Within DFT-PBE, a Si_C^0 center in wurtzite SiC (biaxially strained by -0.75% in the (0001) plane, supercell of 36 atoms, carbon-rich) (remark: doubtful: it includes the strain energy of another functional's geometry) is found to have a ΔE_f of 5.36 eV.
An Al_Ga^0 center (site 1 of 3) in Ga3AlO6 in Cm, monoclinic (30-atom supercell, referenced to the pure elements) was studied in DFT-PBEsol (remark: doubtful: it includes the strain energy of another functional's geometry), where its ΔE_f equals -2.81 eV.
Within PET-MAD-S 1.6 (machine-learned potential), a Li_i^0 center in γ-Ge3N4 in Fd-3m, cubic (N-rich limit, 28-atom supercell) is found to have a ΔE_f of 1.29 eV.
Within DFT (LDA), a neutral Se interstitial in Sn3SSeTe in P3m1 (24-atom cell, from the pure elements) (remark: doubtful: it includes the strain energy of another functional's geometry) is found to have a ΔE_f of 1.17 eV.
Within PET-OMAD-S (machine-learned potential), a B_i^0 center in TiMo2Si6 in C222, orthorhombic (36-atom supercell, referenced to the pure elements) is found to have a ΔE_f of 1.52 eV.
A neutral Na vacancy (site 1 of 2) in Na2BiNbO6 in R3 (30-atom cell, from the pure elements) was studied in DFT-PBE (remark: doubtful: it includes the strain energy of another functional's geometry), where its ΔE_f equals 4.70 eV.
Within PET-OMat-S (machine-learned potential), a C_i^0 center in C in Fmmm, orthorhombic (24-atom supercell, referenced to the pure elements) (remark: doubtful: it includes the strain energy of another functional's geometry) is found to have a ΔE_f of 6.32 eV.
A V_Si^0 center in ZrSiTe in P4/nmm, tetragonal (24-atom supercell, referenced to the pure elements) was studied in DFT-PBE (remark: doubtful: it includes the strain energy of another functional's geometry), where its ΔE_f equals 2.23 eV.
A V_O^0 center (4-fold site) in hexagonal La2O3 in P-3m1, trigonal (La-rich limit, 30-atom supercell) was studied in DFT-PBE (remark: doubtful: it includes the strain energy of another functional's geometry), where its ΔE_f equals 0.85 eV.
Within WC, a neutral Sn vacancy in Ba2TiSnO6 in Amm2 (40-atom cell, from the pure elements) (remark: doubtful: it includes the strain energy of another functional's geometry) is found to have a ΔE_f of 9.97 eV.
A N_i^0 center in Al8BC5 in R-3m, rhombohedral (42-atom supercell, referenced to the pure elements) was studied in DFT-PBEsol, where its ΔE_f equals -1.27 eV.
Within DFT-PBE, a N_i^0 center in Hf7TiC4N4 in Pmm2, orthorhombic (32-atom supercell, referenced to the pure elements) (remark: doubtful) is found to have a ΔE_f of 3.17 eV.
Within WC, a V_O^0 center (next to 1 Ge, 1 Si and 1 Sn) in SnGeSi2O8 in C2/m, monoclinic (36-atom supercell, referenced to the pure elements) (remark: doubtful: it includes the strain energy of another functional's geometry) is found to have a ΔE_f of 3.61 eV.
A V_Si^0 center in Ge7Si in P3m1, trigonal (Ge-rich limit, 32-atom supercell) was studied in DFT-PBEsol, where its ΔE_f equals 2.29 eV.
Within MACE-MPA-0+D3(BJ) (machine-learned potential), a V_Mg^0 center in MgZnO2 in P3m1, trigonal (36-atom supercell, referenced to the pure elements) is found to have a ΔE_f of 6.98 eV.
A V_Zn^0 center (site 2 of 4) in CdZn4O5 in Cm, monoclinic (30-atom supercell, referenced to the pure elements) was studied in MACE-MPA-0 (machine-learned potential), where its ΔE_f equals 4.99 eV.
A neutral Pt-on-Sc antisite in half-Heusler ScPtSb in F-43m (24-atom cell, from the pure elements) was studied in DFT-PBE, where its ΔE_f equals 4.24 eV.
A V_Si^0 center (site 1 of 2) in NbSi2C3 in P3m1, trigonal (24-atom supercell, referenced to the pure elements) was studied in BLYP, where its ΔE_f equals 4.59 eV.
Within DFT (LDA), a neutral Zn vacancy (site 5 of 5) in Cd5Zn5S2Te8 in P1 (40-atom cell, from the pure elements) (remark: doubtful) is found to have a ΔE_f of 1.90 eV.
Within DFT-PBE, a neutral La interstitial in LaPd2As2 in I4/mmm (25-atom cell, from the pure elements) is found to have a ΔE_f of 2.70 eV.
A neutral Al vacancy in Ga5AlN6 in P3m1 (48-atom cell, from the pure elements) was studied in MACE-MPA-0 (machine-learned potential), where its ΔE_f equals 8.26 eV.
Within rev-vdW-DF2, a V_I^0 center in CdI2-type FeI2 (I-rich limit, 24-atom supercell) is found to have a ΔE_f of 1.26 eV.
A neutral In vacancy (site 1 of 3) in In3GaSe4 in P3m1 (32-atom cell, from the pure elements) was studied in DFT (LDA) (remark: doubtful: it includes the strain energy of another functional's geometry), where its ΔE_f equals 2.68 eV.
A neutral Zn vacancy (site 1 of 2) in MgZn2Te3 in P3m1 (24-atom cell, from the pure elements) was studied in PBE+D4 (remark: doubtful: it includes the strain energy of another functional's geometry), where its ΔE_f equals 2.27 eV.